crystal, case, method, remark, result
amorphous GeSe2, "reaction Se-Se + H2 → Se-H + H-Se of one molecule with one Se-Se bond, at one 2.31 Å bond picked for a low transition state and for a low product, with the attacked Se bonded to 1 Se and 1 Ge, and the leaving Se to 1 Se and 1 Ge at an angle of 100° to the bond", transition-state theory on r2SCAN+rVV10, not checked against measurements; a learned potential made the glass; other bonds change too; may be several orders of magnitude too high; the highest of 2 saddles; a higher saddle may lie on the way; no tunnelling or back reaction, "log₁₀ of the elementary-step rate constant in s⁻¹ once the molecule has reached the bond, at 25 °C -6.0; log10 of the reaction rate per bond in s⁻¹ at 25 °C, in equilibrium with the gas at 1 bar -8.4"
non-crystalline As2Se3, "reaction As-As + HF → As-F + H-As of one molecule with one As-As bond, chosen typical bond 2.52 Å, attacked As 2×Se + 1×As, leaving As 2×Se + 1×As at 93°, 106° to the bond", transition-state theory on r2SCAN+rVV10, not checked against measurements; a learned potential made the glass; may be several orders of magnitude too high; the highest of 3 saddles; a higher saddle may lie on the way; no tunnelling or back reaction, "log₁₀ of the elementary-step rate constant in s⁻¹ once the molecule has reached the bond, at 25 °C -10.5; log10 of the reaction rate per bond in s⁻¹ at 25 °C, in equilibrium with the gas at 1 bar -16.2"
outward hopping of atomic O at the Ru(0001) facet, "adsorbed oxygen at 15.7 atoms per nm² (9 per cell), only the most loosely bound atom below the surface, moving from its most favorable site between 2.15 and 4.3 Å deep to the most favorable one at most 2.15 Å deep", r2SCAN+rVV10 + harmonic transition-state theory on rescaled rev-vdW-DF2 geometries and vibrations, not checked against measurements, log₁₀ rate constant (s⁻¹) at 200 °C -0.8; log₁₀ rate constant (s⁻¹) at 300 °C 1.7; log₁₀ rate constant (s⁻¹) at 400 °C 3.4
F in-diffusion at Ni/Si-terminated NiSi(111), "lattice parameters ordered b < a < c, most weakly bound atom from the F adlayer of 10.4 atoms nm⁻² (8 per cell), remaining adatoms untouched on the surface, moving from its lowest-energy surface site down to its lowest-energy site at 0–2.15 Å depth", RPBE + harmonic transition-state theory on rescaled rev-vdW-DF2 geometries and vibrations, "not checked against measurements; metastable, as a structure with a displaced host atom lies lower; the saddle leads to a state with another adatom moved", log₁₀ rate constant (s⁻¹) at 200 °C -23.2; log₁₀ rate constant (s⁻¹) at 300 °C -16.9; log₁₀ rate constant (s⁻¹) at 400 °C -12.5
Cl migration at Rh(110) (toward the bulk), "Cl coverage 1.6 nm⁻², inward, lowest-energy surface site → lowest-energy site at 2.15–4.3 Å depth", rev-vdW-DF2 + harmonic transition-state theory, not checked against measurements; a lower route may have been missed, log₁₀ rate constant (s⁻¹) at 200 °C -72.2; log₁₀ rate constant (s⁻¹) at 300 °C -57.6; log₁₀ rate constant (s⁻¹) at 400 °C -47.3
F migration at W(100) (toward the bulk), "1.2 × 10¹⁴ F atoms/cm², migration from the most favorable site no deeper than 2.15 Å to the most favorable one 2.15–4.3 Å deep", rev-vdW-DF2 + harmonic transition-state theory, not checked against measurements, log₁₀ rate constant (s⁻¹) at 200 °C 2.4; log₁₀ rate constant (s⁻¹) at 300 °C 4.1; log₁₀ rate constant (s⁻¹) at 400 °C 5.2
outward diffusion of F at the N-terminated ε-TaN(10-11) surface, "adsorbed fluorine at 4.8 atoms per nm² (4 per cell), only the most loosely bound atom below the surface, moving from its most favorable site between 2.15 and 4.3 Å deep to the most favorable one at most 2.15 Å deep", BEEF-vdW + harmonic transition-state theory on rescaled rev-vdW-DF2 geometries and vibrations, not checked against measurements; the saddle leads to a state with a displaced host atom, log₁₀ rate constant (s⁻¹) at 200 °C 1.3; log₁₀ rate constant (s⁻¹) at 300 °C 3.4; log₁₀ rate constant (s⁻¹) at 400 °C 4.8
F in-diffusion at Al/Ir-terminated IrAl(110), "weakest-bound atom of a 5.9 atoms/nm² F adlayer (3 per supercell), from its preferred adsorption site to its preferred subsurface site in the top 2.15 Å, others still adsorbed", r2SCAN+rVV10 + harmonic transition-state theory on rescaled rev-vdW-DF2 geometries and vibrations, "not checked against measurements; a whole plane shifted sideways, so it may depend on the slab's size; the saddle leads to a state with another adatom moved", log₁₀ rate constant (s⁻¹) at 200 °C -44.7; log₁₀ rate constant (s⁻¹) at 300 °C -34.9; log₁₀ rate constant (s⁻¹) at 400 °C -28.0
C migration (inward) at Al3Ta(110) (Al termination), "1.4 × 10¹⁴ C atoms/cm², migration from the most favorable site no deeper than 2.15 Å to the most favorable one 2.15–5 Å deep", rev-vdW-DF2 + harmonic transition-state theory, "not checked against measurements; a whole plane shifted sideways, so it may depend on the slab's size; a lower route may have been missed", log₁₀ rate constant (s⁻¹) at 200 °C -13.2; log₁₀ rate constant (s⁻¹) at 300 °C -8.6; log₁₀ rate constant (s⁻¹) at 400 °C -5.4
outward hopping of N atoms at the stepped (211) facet of Ir, "surface coverage of 9.6 N atoms per nm², 7 per supercell, most weakly adsorbed atom going from its most favorable site no deeper than 2.15 Å to its most favorable surface site, the rest left on the surface", r2SCAN+rVV10 + harmonic transition-state theory on rescaled rev-vdW-DF2 geometries and vibrations, not checked against measurements, log₁₀ rate constant (s⁻¹) at 200 °C 7.9; log₁₀ rate constant (s⁻¹) at 300 °C 8.9; log₁₀ rate constant (s⁻¹) at 400 °C 9.5
non-crystalline Hf2Si2O5N2, "reaction Hf-O + NH3 → Hf-NH2 + H-O of one molecule with one Hf-O bond, for cleavage of one typical 2.33 Å bond between the attacked Hf center with 5 O and 2 N ligands and a leaving O shared by 1 Si and 2 Hf at 87 and 108 degrees to that bond", transition-state theory on r2SCAN+rVV10, "not checked against measurements; a learned potential made the glass; other bonds change too; the search is unsure in glasses with a metal; includes the molecule's move from another atom, where it may react more easily; the attacked bond doesn't fully break; no tunnelling or back reaction", "log₁₀ of the elementary-step rate constant in s⁻¹ once the molecule has reached the bond, at 400 °C 3.3; log₁₀ of the elementary-step rate constant in s⁻¹ once the molecule has reached the bond, at 900 °C 7.6"
H migration (inward) at Al3Ti(110) (Al termination), "H areal density 1.4 × 10¹⁴ cm⁻², depth 0–2.15 Å → 2.15–5 Å, lowest-energy subsurface site in each range, w/o tunneling", RPBE + harmonic transition-state theory on rescaled rev-vdW-DF2 geometries and vibrations, not checked against measurements, log₁₀ rate constant (s⁻¹) at 200 °C 11.0; log₁₀ rate constant (s⁻¹) at 300 °C 11.3; log₁₀ rate constant (s⁻¹) at 400 °C 11.6
outward hopping of atomic B at the Nb(110) facet, "1.6 B nm⁻², initial state: lowest-energy site 2.15–4.3 Å deep, final state: lowest-energy site ≤ 2.15 Å deep", RPBE + harmonic transition-state theory on rescaled rev-vdW-DF2 geometries and vibrations, not checked against measurements, log₁₀ rate constant (s⁻¹) at 200 °C 1.1; log₁₀ rate constant (s⁻¹) at 300 °C 3.2; log₁₀ rate constant (s⁻¹) at 400 °C 4.7
O in-diffusion at Al/Rh-terminated RhAl(110), "1.3 × 10¹⁴ O atoms/cm², migration from the most favorable site no deeper than 2.15 Å to the most favorable one 2.15–4.3 Å deep", r2SCAN+rVV10 + harmonic transition-state theory on rescaled rev-vdW-DF2 geometries and vibrations, not checked against measurements, log₁₀ rate constant (s⁻¹) at 200 °C 8.4; log₁₀ rate constant (s⁻¹) at 300 °C 9.1; log₁₀ rate constant (s⁻¹) at 400 °C 9.6
out-diffusion of B at the ferromagnetically ordered Ni(100) surface, "boron at 1.8 atoms/nm², resurfacing from the most favorable site at most 2.15 Å deep to the most favorable surface site", rev-vdW-DF2 + harmonic transition-state theory, not checked against measurements; a host atom moved far off its site, log₁₀ rate constant (s⁻¹) at 200 °C 7.5; log₁₀ rate constant (s⁻¹) at 300 °C 8.5; log₁₀ rate constant (s⁻¹) at 400 °C 9.2
outward hopping of atomic F at the Mo(111) facet, "adsorbed fluorine at 9.7 atoms per nm² (5 per cell), only the most loosely bound atom below the surface, moving from its most favorable site between 2.15 and 4.3 Å deep to the most favorable one at most 2.15 Å deep", rev-vdW-DF2 + harmonic transition-state theory, "not checked against measurements; metastable, as a structure with another adatom moved lies lower", log₁₀ rate constant (s⁻¹) at 200 °C 10.5; log₁₀ rate constant (s⁻¹) at 300 °C 10.9; log₁₀ rate constant (s⁻¹) at 400 °C 11.3
O in-diffusion at Si/Ti-terminated TiSi(210), "axes b < c < a, 1.0 O atoms/nm², from its most stable site on the surface to that up to 2.15 Å deep", r2SCAN+rVV10 + harmonic transition-state theory on rescaled rev-vdW-DF2 geometries and vibrations, not checked against measurements, log₁₀ rate constant (s⁻¹) at 200 °C -10.0; log₁₀ rate constant (s⁻¹) at 300 °C -6.0; log₁₀ rate constant (s⁻¹) at 400 °C -3.3
amorphous SiO2 with one OH group per six Si atoms (Si36O75H6 model), "reaction Si-O + H2S → Si-SH + H-O of one molecule with one Si-O bond, one scissile bond of 1.63 Å selected for a low-lying transition state, with 4 O around the target Si and 2 Si around the leaving O, whose other bond is at 136° to it", transition-state theory on r2SCAN+rVV10, not checked against measurements; the glass is a bond-switching model; may be several orders of magnitude too high; no tunnelling or back reaction, "log₁₀ of the elementary-step rate constant in s⁻¹ once the molecule has reached the bond, at 25 °C -9.2; log10 of the reaction rate per bond in s⁻¹ at 25 °C, in equilibrium with the gas at 1 bar -11.0"
non-crystalline HfAl2O5, "reaction Hf-O + H2 → Hf-H + H-O of one molecule with one Hf-O bond, one scissile bond of 1.93 Å selected for a low-lying transition state, with 7 O around the target Hf and 2 Hf around the leaving O, whose other bond is at 150° to it", transition-state theory on r2SCAN+rVV10, "not checked against measurements; a learned potential made the glass; may be several orders of magnitude too high; the search is unsure in glasses with a metal; rough, as the saddle's unstable mode wasn't resolved; the attacked bond doesn't fully break; no tunnelling or back reaction", "log₁₀ of the elementary-step rate constant in s⁻¹ once the molecule has reached the bond, at 25 °C -1.6; log10 of the reaction rate per bond in s⁻¹ at 25 °C, in equilibrium with the gas at 1 bar -18.9"
outward F diffusion step at the Ti5Si3(0001) surface terminated by Si and Ti, "surface coverage of 4.2 F atoms per nm², 2 per supercell, most weakly adsorbed atom going from its most favorable site no deeper than 2.15 Å to its most favorable surface site, the rest left on the surface", r2SCAN+rVV10 + harmonic transition-state theory on rescaled rev-vdW-DF2 geometries and vibrations, "not checked against measurements; the slab may have a lower magnetic state; run without spin, though it may be magnetic; the saddle leads to a state with another adatom moved", log₁₀ rate constant (s⁻¹) at 200 °C 1.2; log₁₀ rate constant (s⁻¹) at 300 °C 3.2; log₁₀ rate constant (s⁻¹) at 400 °C 4.6
non-crystalline ZnSnO3, "reaction Sn-O + H2O → Sn-OH + H-O of one molecule with one Sn-O bond, attack on Sn with 6 O ligands, at one bond of length 2.15 Å selected for a low TS, leaving O attached to 2 Sn and 1 Zn at 102° and 103° relative to the bond", transition-state theory on r2SCAN+rVV10, not checked against measurements; a learned potential made the glass; other bonds change too; may be several orders of magnitude too high; the search is unsure in glasses with a metal; the attacked bond doesn't fully break; no tunnelling or back reaction, "log₁₀ of the elementary-step rate constant in s⁻¹ once the molecule has reached the bond, at 25 °C 1.4; log10 of the reaction rate per bond in s⁻¹ at 25 °C, in equilibrium with the gas at 1 bar 0.9"
outward diffusion of F at the Ru/Si-terminated CsCl-type RuSi(110) surface, "1.4 F atoms/nm², from its most stable site up to 2.15 Å deep to that on the surface", r2SCAN+rVV10 + harmonic transition-state theory on rescaled rev-vdW-DF2 geometries and vibrations, "not checked against measurements; the shallow and deep sites lie at nearly one depth; a host atom moved far off its site; metastable, as a structure with a displaced host atom lies lower; rough, as the saddle is mainly a motion of other atoms; the saddle leads to a state with a displaced host atom", log₁₀ rate constant (s⁻¹) at 200 °C 12.4; log₁₀ rate constant (s⁻¹) at 300 °C 12.5; log₁₀ rate constant (s⁻¹) at 400 °C 12.6
glassy phosphosilicate network of composition Si32P4O74 with 0.125 P atoms per Si, "reaction Si-O + H2S → Si-SH + H-O of one molecule with one Si-O bond, attack on Si bonded to 4 O, cleaving one typical 1.62 Å bond to O that bridges 2 Si at 148°", transition-state theory on r2SCAN+rVV10, not checked against measurements; the glass is a bond-switching model; may be several orders of magnitude too high; no tunnelling or back reaction, "log₁₀ of the elementary-step rate constant in s⁻¹ once the molecule has reached the bond, at 25 °C -11.3; log10 of the reaction rate per bond in s⁻¹ at 25 °C, in equilibrium with the gas at 1 bar -33.9"
non-crystalline TeO2, "reaction Te-O + H2O → Te-OH + H-O of one molecule with one Te-O bond, one scissile bond of 2.13 Å selected for a low-lying transition state, with 4 O around the target Te and 2 Te around the leaving O, whose other bond is at 112° to it", transition-state theory on r2SCAN+rVV10, "not checked against measurements; a learned potential made the glass; other bonds change too; may be several orders of magnitude too high; includes the molecule's move from another atom, where it may react more easily; a higher saddle may lie on the way; no tunnelling or back reaction", "log₁₀ of the elementary-step rate constant in s⁻¹ once the molecule has reached the bond, at 25 °C 2.9"
migration of the N atom from a deeper site toward the Si-terminated (021) surface of ZrSi2, "c shortest, b longest, most weakly held atom of an adsorbed N layer, 4.9 atoms per nm² (3 per cell), remainder left on the surface, deeper minimum (2.58–5.16 Å) to shallower minimum (≤ 2.58 Å), both lowest-energy sites", rev-vdW-DF2 + harmonic transition-state theory, not checked against measurements; a lower route may have been missed, log₁₀ rate constant (s⁻¹) at 200 °C 7.5; log₁₀ rate constant (s⁻¹) at 300 °C 8.5; log₁₀ rate constant (s⁻¹) at 400 °C 9.2
outward diffusion of H at the Pd(111) surface, "the most weakly bound atom of an adsorbed layer of 10.1 H atoms/nm² (6 per cell), with the others left on the surface, from its most stable site 2.15 to 4.3 Å deep to that up to 2.15 Å deep, no tunneling", RPBE + harmonic transition-state theory on rescaled rev-vdW-DF2 geometries and vibrations, not checked against measurements, log₁₀ rate constant (s⁻¹) at 200 °C 10.0; log₁₀ rate constant (s⁻¹) at 300 °C 10.3; log₁₀ rate constant (s⁻¹) at 400 °C 10.6